rev-vdW-DF2 run on Sn7Ni3 in Im-3m, #229, neutral tin-site vacancy (7-fold site), Sn-rich limit, 40-atom supercell (remark: doubtful: it includes the strain energy of another functional's geometry) finished: E_f = -0.8 eV
SevenNet-l3i5 (machine-learned potential) run on Y2Sc4Ge3O2 in I4/mmm, neutral Ge vacancy (9-fold site), 33-atom cell, from the pure elements finished: E_f = 2.4 eV
DFT (LDA) run on Sr7In3O2 in P2/m, neutral In vacancy (next to 12 Sr), 24-atom cell, from the pure elements finished: E_f = 3.0 eV
DFT-r2SCAN run on TaBiBa2O6 in R-3, #148, neutral tantalum-on-barium antisite, supercell size: 40 atoms, reference: pure elements (remark: doubtful) finished: E_f = 4.9 eV
DFT-PBEsol run on WTa5C6 in C2/m, #12, neutral carbon-site vacancy (next to 6 Ta), supercell size: 36 atoms, reference: pure elements (remark: doubtful) finished: E_f = 0.5 eV
PET-OMat-S (machine-learned potential) run on Ga2BaB2O7 in Cmcm, #63, neutral boron-site vacancy, supercell size: 24 atoms, reference: pure elements finished: E_f = 10.4 eV
DFT-HSE06 run on Ba2Ir2BGe2 in C2/m, neutral B vacancy, 28-atom cell, from the pure elements (remark: doubtful: it includes the strain energy of another functional's geometry) finished: E_f = 1.5 eV
SevenNet-l3i5 (machine-learned potential) run on Ni4Pt2Fe3Mn3 in P2/m, #10, neutral nickel-on-manganese antisite (next to 4 Mn, 4 Ni and 4 Pt), supercell size: 36 atoms, reference: pure elements (remark: doubtful: it relaxed to a cell whose proportions differ from the given one's by over 8%) finished: E_f = 0.2 eV
PET-OMat-S (machine-learned potential) run on AlCo2Zr2 in Immm, #71, neutral zirconium-site vacancy, supercell size: 30 atoms, reference: pure elements finished: E_f = 3.3 eV
rev-vdW-DF2 run on Au5Pt4 in I4/mmm, #139, neutral interstitial hydrogen, Pt-rich limit, 27-atom supercell (remark: doubtful: it includes the strain energy of another functional's geometry) finished: E_f = 0.4 eV
DFT-PBEsol run on Sn3Ge7Si2 in C2, #5, neutral germanium-site vacancy (site 6 of 6), supercell size: 36 atoms, reference: pure elements finished: E_f = 2.3 eV
DFT-HSE06 run on Y4SiSbTe2 in P2/m, #10, neutral native silicon interstitial, supercell size: 32 atoms, reference: pure elements (remark: doubtful: it includes the strain energy of another functional's geometry) finished: E_f = 2.3 eV
rVV10 run on CdPbBr2I2 in C2/m, #12, neutral lead-site vacancy, supercell size: 36 atoms, reference: pure elements (remark: doubtful) finished: E_f = 3.8 eV
N12 run on InPdTiMg in P4mm, #99, neutral titanium-on-indium antisite, supercell size: 32 atoms, reference: pure elements (remark: doubtful: it includes the strain energy of another functional's geometry) finished: E_f = 0.3 eV
r2SCAN+SOC run on Mo2V3 in R-3m, #166, neutral vanadium-site vacancy (next to 7 Mo and 7 V), Mo-rich limit, 35-atom supercell (remark: doubtful: it includes the strain energy of another functional's geometry) finished: E_f = 3.2 eV
PET-OMat-S (machine-learned potential) run on Zn3Cd4S6Se in R3m, #160, neutral cadmium-site vacancy (site 2 of 4), supercell size: 42 atoms, reference: pure elements finished: E_f = 3.4 eV